Computed values

O4PdTe (C2/c); r2SCAN meta-GGA; energy offset between the first and second valence bands 0.03 eV
silver hexafluoroantimonate (P4_2/mcm); r2SCAN meta-GGA; energy offset between the first and second valence bands 0.00 eV
Ag2KS3Sb (P-1); r2SCAN meta-GGA; energy offset between the first and second valence bands 0.16 eV
BeGeNa2S4 (I-4); r2SCAN meta-GGA; energy offset between the first and second valence bands 0.48 eV
F6InK2Li (Fm-3m); r2SCAN meta-GGA; energy offset between the first and second valence bands 0.00 eV
K2O15Si6Ti (Cc); r2SCAN meta-GGA; energy offset between the first and second valence bands 0.00 eV
InNa2S4Tl (P2/m); r2SCAN meta-GGA; energy offset between the first and second valence bands 0.00 eV
N2O3 (P212121); r2SCAN+rVV10; energy offset between the first and second valence bands 0.00 eV
LiLaOTe (P4/nmm); r2SCAN meta-GGA; energy offset between the first and second valence bands 0.00 eV
C10H10Cl2 (P21); r2SCAN+rVV10; energy offset between the first and second valence bands 0.12 eV
BiCd2Na3O6 (C2/m); r2SCAN meta-GGA; energy offset between the first and second valence bands 0.00 eV
K2TiSi3O9 (P63/m); r2SCAN meta-GGA; energy offset between the first and second valence bands 0.00 eV
Na2PmAcTe4 (P2/m); r2SCAN+rVV10; energy offset between the first and second valence bands 0.00 eV
C6H6NO8PrS (P-1); r2SCAN+rVV10; energy offset between the first and second valence bands 0.07 eV
CuDy3S7Si (P6_3); r2SCAN meta-GGA; energy offset between the first and second valence bands 0.00 eV
SrMg2O3 (Immm); r2SCAN meta-GGA; energy offset between the first and second valence bands 0.20 eV
C15H13N3OS2 (P-1); r2SCAN+rVV10; energy offset between the first and second valence bands 0.01 eV
AgBr6CeCs (P-31c); r2SCAN+rVV10; energy offset between the first and second valence bands 0.00 eV
Cr2O8RbTl (P-3); r2SCAN meta-GGA; energy offset between the first and second valence bands 0.00 eV
Cd3Cl8Tl2 (C2/m); r2SCAN+rVV10; energy offset between the first and second valence bands 0.07 eV
Bi2OS2 (Cmc2_1); r2SCAN meta-GGA; energy offset between the first and second valence bands 0.32 eV
palladium sulfate (P4_2/m); r2SCAN meta-GGA; energy offset between the first and second valence bands 0.00 eV
K3La3O8Zr (R-3m); r2SCAN meta-GGA; energy offset between the first and second valence bands 0.00 eV
Ag3Br7Ce (Cm); r2SCAN+rVV10; energy offset between the first and second valence bands 0.28 eV
LiSrGaN2 (C2/m); r2SCAN meta-GGA; energy offset between the first and second valence bands 0.00 eV
C4H4Cl4O3 (P2_1/c); r2SCAN+rVV10; energy offset between the first and second valence bands 0.00 eV
CuFr5O2Te (P4/mmm); r2SCAN+rVV10; energy offset between the first and second valence bands 0.00 eV
AlP3Sr3 (Cmce); r2SCAN+rVV10; energy offset between the first and second valence bands 0.00 eV
NaP2PtRb (Cmcm); r2SCAN meta-GGA; energy offset between the first and second valence bands 0.92 eV
PbSe (P63/mmc); r2SCAN+rVV10; energy offset between the first and second valence bands 0.00 eV
ordered Mg0.5Zn0.5Te (Pmc2_1); r2SCAN+rVV10; energy offset between the first and second valence bands 0.00 eV
O5Sr2Zn3 (Immm); r2SCAN meta-GGA; energy offset between the first and second valence bands 0.50 eV